First-principles data

Formula  Space group  Case  Theory  Remark  Result
trigonal HfTi$_{2}$S$_{6}$  P-31m, no. 162  -  HSE06+D3(BJ)  -  computed E$_{gap}$ 0.75 eV
Pd5Sn7  I4mm  -  DFT-r2SCAN  -  mean atomic volume 21.1 A^3/atom
cubic Ni$_{7}$Hg  Fm-3m, no. 225  -  optB88-vdW  -  formation enthalpy 0.17 eV atom⁻¹
VCdBr4  C2/m  -  PBEsol+DMFT  -  highest long-lived on-site d-electron moment in the paramagnetic (PM) phase 2.992 Bohr magnetons; max. instantaneous d moment 3.076 Bohr magnetons
tetragonal SnSi$_{5}$  I-4m2, no. 119  at 1.5 GPa  GFN1-xTB (tight binding)  -  mean atomic volume 23.0 A^3/atom
Zr8Pt2AgAu  I4/mmm  -2.4% biaxial strain in the (100) plane  r²SCAN-L  -  D(E) averaged from about 0.4 eV below to about 0.4 eV above E$_{F}$ 0.651 states/eV per atom
CrPdFeNi3  R3m  -  DFT-PBEsol  not the ground state  formation enthalpy 0.14 eV atom⁻¹
full-Heusler ScCo$_{2}$Sn  -  -  HISS  -  computed E$_{gap}$ 0.00 eV
tetragonal YNiHgSi$_{2}$  I-4m2, no. 119  -  SevenNet-l3i5 (machine-learned potential)  -  mean atomic volume 17.8 A^3/atom
rhombohedral Co$_{2}$NiCu$_{3}$Sn$_{6}$  R-3, no. 148  at 12 GPa  DFT-r2SCAN  without LO-TO splitting  top zone-centre optical mode 297 cm-1
InGa3BBi5  R3m  on the lattice of InGa3BSb5  DFT-PBEsol  without LO-TO splitting  top zone-centre optical mode 512 cm-1
Nb2Se3  P21/m  -  DFT-PBEsol  without LO-TO splitting  top zone-centre optical mode 314 cm-1